Computed values

HSE06 on r2SCAN geometries run on amorphous indium-zinc oxide (1:3 In:Zn), O atom (bonded to 2 In and 2 Zn; 3.59 Å from the defect) at interstitial H (charge -1; as H on metal; nearest metals Zn at 1.6 Å, In at 1.9 Å, Zn at 2.7 Å, Zn at 3.0 Å and Zn at 3.1 Å) (remark: such values missed their lab check; a learned potential made the glass; usually not the lowest form at this charge) finished: ¹⁷O C_Q = 2.61 MHz
PBEsol on HSE06 geometries run on wurtzite GaN (P63mc), interstitial W, charge +2, spin 1, about Cs symmetry, nucleus: Ga with 3 N at 1.87 to 2.09 Å, 1 W at 2.38 Å and 5 Ga at 2.45 to 2.72 Å, part of the defect, 2.38 Å from the atom with the most spin finished: ⁶⁹Ga nuclear quadrupole coupling eQV_zz/h = -61.8 MHz, Voronoi spin population of the atom = 0.033 electrons
binary-encounter-Bethe (BEB) theory on G0W0 levels//ωB97X-D3(BJ) run on gaseous ScOF, name: fluorooxoscandium (remark: not checked against measurements) finished: total electron ionization cross section at 100 eV = 7.24 Å², total electron ionization cross section at 200 eV = 6.23 Å², total electron ionization cross section at 500 eV = 3.92 Å², total electron ionization cross section at 1000 eV = 2.45 Å²
optB88-vdW//rev-vdW-DF2 run on BHOC(CF3)(CHC(CF3)(O)) adsorbed on Rh(100) (remark: the same calculation in rev-vdW-DF2 missed its lab check; some starts fell apart, so it may be short-lived) finished: formation energy w.r.t. BH3(g), H2O(g), CH4(g), HF(g) and H2(g) = 5.60 eV
PBEsol run on low-cristobalite SiO2(101) (single-silanol coverage: 4.9 nm⁻²), band of the O-H stretch of weakly hydrogen-bonded OH bonded to Si (one mode per cell) at the reacting site after the step O-H* + SiMe3(NEt2) → O-SiMe2(NEt2)* + CH4, computational cell 1.6 nm² in area (remark: the product may have lower forms) finished: d_avg of the bonds involved in the stretching mode = 0.981 Å
PW6B95-D3(BJ)//ωB97X-D3(BJ) run on gas-phase silylation WH2Cp2 + Si2Cl6 → WH(SiCl3)Cp2 + SiHCl3 (remark: not checked against measurements; part of the path wasn't followed, so the barrier may be higher) finished: enthalpic barrier at 298 K from infinitely separated reactants along the singlet reaction path = 56.2 kJ mol⁻¹
HSE06 on r2SCAN geometries run on amorphous In-Ga-Zn oxide (In:Ga:Zn = 1:4:1), Ga atom (bonded to 5 O; 3.37 Å from the defect) at an O vacancy holding one H (charge +1; as H on metal; the missing O was bonded to 1 In, 2 Ga and 1 Zn; nearest metals Ga at 1.8 Å, In at 2.3 Å, Ga at 2.8 Å, Zn at 2.9 Å and Zn at 3.2 Å) (remark: such values missed their lab check; a learned potential made the glass) finished: quadrupole interaction constant C_Q of the ⁷¹Ga nucleus = -12.0 MHz
RPBE//rev-vdW-DF2 run on reaction Co(iPr-amd)2* → Co(CH3CH(CH2)NC(CH3)NCH(CH3)CH3)(iPr-amd)* + H* on Co/Si-terminated CoSi(100) precovered with 2.6 CH3 per nm², 1.56 nm² cell, iPr-amd: N,N'-diisopropylacetamidinate (remark: the clean surface was searched harder than the layer; may be bound too weakly, as this method favours another spin) finished: coverage-induced shift of the transition-state energy from its clean-surface value, both relative to the gas phase = 2.07 eV